Simulation summary

La4Pd4Zn3Sn (Pm) / r2SCAN meta-GGA / transverse speed of sound in a polycrystal: 1.577 km/s / elastic Debye temperature: 188.7 K
Cu₂RbCsF₆ (I422) / HSE06 hybrid DFT / transverse speed of sound in a polycrystal: 2.016 km/s / elastic Debye temperature: 262.4 K
Pb₃BiRu₂ (C2/m) / DFT (PBEsol) / transverse speed of sound in a polycrystal: 1.654 km/s / elastic Debye temperature: 187.6 K
Nb₂TaSi₄Ge₂ (P1) / PET-OMAD-S (machine-learned potential) / transverse speed of sound in a polycrystal: 3.879 km/s / elastic Debye temperature: 519.1 K
GaAlMg₂Ba₂ (Imma) / PET-OMAD-S (machine-learned potential) / transverse speed of sound in a polycrystal: 1.780 km/s / elastic Debye temperature: 189.3 K
TaNb3Rh12 (Im-3m) / MACE-MPA-0 (machine-learned potential) / transverse speed of sound in a polycrystal: 3.457 km/s / elastic Debye temperature: 465.6 K
Cs2K2CdAsP (R3m) / SevenNet-l3i5 (machine-learned potential) / transverse speed of sound in a polycrystal: 1.324 km/s / elastic Debye temperature: 125.5 K
Ta4VCrFe2 (P4/mmm) / PET-OMat-S (machine-learned potential) / transverse speed of sound in a polycrystal: 2.386 km/s / elastic Debye temperature: 325.4 K
Cr₃TiTa₂P₃ (Amm2) / PET-OMat-S (machine-learned potential) / transverse speed of sound in a polycrystal: 3.783 km/s / elastic Debye temperature: 531.3 K
Ti2Ag3AuGa2 (P4mm) / MACE-MPA-0 (machine-learned potential) / transverse speed of sound in a polycrystal: 1.575 km/s / elastic Debye temperature: 205.5 K
Pt₃PdSe₈ (R3̄) / MACE-MPA-0 (machine-learned potential) / transverse speed of sound in a polycrystal: 1.785 km/s / elastic Debye temperature: 220.0 K
Li₄K₂SbAs (Pmm2) / AM05 / transverse speed of sound in a polycrystal: 2.181 km/s / elastic Debye temperature: 244.5 K
V₃SbRh₁₂ (Im3̄m) / PET-OMAD-S (machine-learned potential) / transverse speed of sound in a polycrystal: 3.517 km/s / elastic Debye temperature: 487.2 K
GaAlZn₂Ag₂Se₆ (P1) / DFT (PBEsol) / transverse speed of sound in a polycrystal: 2.004 km/s / elastic Debye temperature: 233.6 K
Cs2Pb2IBr5 (Cm) / PET-OMAD-S (machine-learned potential) / transverse speed of sound in a polycrystal: 1.147 km/s / elastic Debye temperature: 113.2 K
PbCoRuO₆ (P312) / DFT (PBEsol) / transverse speed of sound in a polycrystal: 2.700 km/s / elastic Debye temperature: 389.3 K
CsK3Li2Sb2 (Pm) / PET-MAD-S 1.6 (machine-learned potential) / transverse speed of sound in a polycrystal: 1.624 km/s / elastic Debye temperature: 160.8 K
HgCdMg₃SeTe₄ (Cm) / DFT (PBEsol) / transverse speed of sound in a polycrystal: 1.592 km/s / elastic Debye temperature: 167.3 K / hole mass (harmonic mean over directions): 0.274 m_e
SrSO2 (Aea2) / DFT-LDA / transverse speed of sound in a polycrystal: 1.783 km/s / elastic Debye temperature: 242.1 K
AgCuNi₂Ti₈ (I4/mmm) / r2SCAN meta-GGA / transverse speed of sound in a polycrystal: 3.035 km/s / elastic Debye temperature: 407.5 K
BaSrZn4AlSn3 (I212121) / PET-MAD-S 1.6 (machine-learned potential) / transverse speed of sound in a polycrystal: 1.965 km/s / elastic Debye temperature: 226.9 K
Mg4Hf4SbAs3 (Amm2) / r2SCAN meta-GGA / transverse speed of sound in a polycrystal: 2.450 km/s / elastic Debye temperature: 294.9 K
Al₂BP₂As (I4̄m2) / DFT (PBEsol) / transverse speed of sound in a polycrystal: 4.138 km/s / elastic Debye temperature: 523.0 K
Zr₅HfP₂As₂ (Cm) / PET-OMat-S (machine-learned potential) / transverse speed of sound in a polycrystal: 2.482 km/s / elastic Debye temperature: 304.7 K